Computed values

Task: estimate the r2SCAN result for Mn substituting for Ta in TaZn3 [P4/mmm] (1 in 8) (remark: doubtful: it includes the strain energy of another functional's geometry).
Answer: energy of substitution 0.24 eV

Q: What does r2SCAN give for BaNCOI [Pnma, No. 62]?
A: The formation energy is -1.61 eV/atom.

Task: estimate the PET-OMat-S (machine-learned potential) result for Au8AgZn6 [R-3, No. 148].
Answer: bulk modulus K 88 GPa

Task: estimate the r2SCAN result for a neutral Ru vacancy in Ru2IrSi3 [P4/mmm] (24-atom cell).
Answer: average outward relaxation of the first-neighbor shell around the defect -0.125 Å and greatest distance moved by any host atom 0.148 Å

Task: estimate the PET-MAD-S 1.6 (machine-learned potential) result for tin-site lead (site 2 of 6) in Sn3GeSi2 [Cm, No. 8] (1 out of 18).
Answer: energy of substitution 0.52 eV

Q: What does r2SCAN give for the (10-10) surface of La2CrAl3 [P63/mmc] (4.9 Å film)?
A: The surface energy γ is 0.95 J/m².

Q: What does HSE06 give for the (110) surface of Ir5Pt [P4/mmm, No. 123] (7.7 Å thick)?
A: The WF is 5.74 eV.

Task: estimate the MACE-MPA-0 (machine-learned potential) result for Zr4PtCu [P4/mmm].
Answer: lowest q = 0 optical phonon frequency ν_opt (minus sign if imaginary) 80.32 cm-1

Task: estimate the HSE12s result for InGa2N2As [P3m1].
Answer: computed E_gap (HOMO-LUMO) 0.024 eV

Task: estimate the r²SCAN+rVV10 result for the (001) surface of HfNi2Te3 [C2/m, No. 12] (21.3 Å thick).
Answer: surface energy γ 0.60 J/m²

Q: What does PBEsol give for neutral copper in an interstitial position in B3 TiC (54-atom host supercell, Ti-rich regime) (remark: doubtful)?
A: The defect formation enthalpy ΔH_f is -0.80 eV.

Q: What does AM05 give for MnFe3Ni2 [P4mm, No. 99] (remark: doubtful: it includes the strain energy of another functional's geometry)?
A: The formation energy is 0.11 eV/atom.

Task: estimate the GW (G₀W₀@r²SCAN) result for a neutral tellurium antisite on the lead site (site 1 of 4) in Pb8S4Se3Te [P-1, No. 2] (32-atom supercell).
Answer: computed largest E_g near the Fermi energy 0.346 eV and computed E_gap (HOMO-LUMO) 0.346 eV

Task: estimate the r2SCAN result for the (001) surface of NiSeS [P213, No. 198] (8.5 Å thick).
Answer: WF 4.90 eV

Task: estimate the HSE06 result for TiCoNiCu [P4mm, No. 99].
Answer: computed band-gap energy 0.00 eV

Task: estimate the HSE12s result for Mo substituting for Zr in ZrTiTe4 [P2/m] (1 in 4).
Answer: net magnetic moment of the simulation cell (spin only) 2.884 μB and largest local spin magnetic moment μ_spin 2.402 μB